Computed values

the reaction Ru(EtCp)(dmpd)* → Ru(CH3C(CH)CHC(CH2)CH3)(EtCp)* + H* on Ru(0001) precovered with 10.1 H per nm² (1.59 nm² cell, dmpd: 2,4-dimethylpentadienyl) was studied in r2SCAN+rVV10//rev-vdW-DF2 (remark: the same calculation in rev-vdW-DF2 missed its lab check on clean surfaces' barriers; the search may have missed a lower arrangement of the layer; any barrier to entering the layer is left out), where its ETS − E(gas-phase reactant) equals -1.09 eV.
Within HSE06 on r2SCAN geometries, an O atom (bonded to 3 In and 1 Ga at 1.91 to 2.35 Å) in amorphous In-Ga oxide (In:Ga = 1:1) (defect-free, quenched sample 2) (remark: such values missed their lab check; a learned potential made the glass) is found to have a ¹⁷O quadrupolar coupling constant C_Q of -3.53 MHz.
PH3 adsorbed on amorphous Si₂N₂O substrate exposing 1.7 NH₂, 3.4 OH and 3.4 NH sites per square nanometer (slab cell with a surface area of 1.18 nm²) was studied in rev-vdW-DF2//r2SCAN+rVV10 (remark: not checked against measurements; one patch of a glass that a learned potential made; the slab has a lower form), where its adsorption energy for molecular (undissociated) adsorption, negative if favourable equals -0.31 eV.
Si(CH₃)₄ + Zn(C₂H₅)₂ → Si(CH₂CH₃)(CH₃)₃ + Zn(C₂H₅)(CH₃) (gas-phase ligand exchange) was studied in transition-state theory with Eckart tunneling on ωB97M-V//ωB97X-D3(BJ) (remark: not checked against measurements), where its log10 rate constant (cm3 molecule-1 s-1, 100 °C, high-P limit) equals -45.0, its log10 rate constant (cm3 molecule-1 s-1, 200 °C, high-P limit) equals -38.8, its log10 rate constant (cm3 molecule-1 s-1, 300 °C, high-P limit) equals -34.7 and its log10 rate constant (cm3 molecule-1 s-1, 400 °C, high-P limit) equals -31.8.